amorphous SiO2 with 4.1 OH per nm², carrying the product of O-H* + Ru(tmm)(CO)3 → O-Ru(CO)3(tmm·H)*, reaction Ru(CO)3(tmm·H)* + H2 → Ru(CO)2(tmm·H)(H2)* + CO, 1.45 nm² cell, gas at 10 Pa by transition-state theory on optB88-vdW//r2SCAN+rVV10 (remark: not checked against measurements; a lower path may exist; one patch of a glass that a learned potential made; the ligand could probably leave far faster unaided; the slab has a lower form; with estimated vibrations) -> log10 of the surface reaction rate constant relative to the adsorbed state, k in s⁻¹, T = 250 °C -3.0
amorphous Si3N4 with surface densities of 4.3 NH2 and 4.3 NH per nm², reaction [CH3O3S]* + HfCl4 → Cl* + [CH3O3S]HfCl3 at a full inhibitor layer of methanesulfonic acid (bound by MeSO3H + NH2* → CH3SO3* + NH3; 3.4 per nm²), less one molecule per cell,, surface cell area 1.16 nm², p = 10 Pa by transition-state theory on ωB97M-V//r2SCAN+rVV10 (remark: not checked against measurements; its edge-sharing tetrahedra may be unusually reactive; one patch of a glass that a learned potential made; the slab has a lower form; with estimated vibrations) -> log10 of the surface reaction rate constant relative to the adsorbed state, k in s⁻¹, T = 250 °C -5.8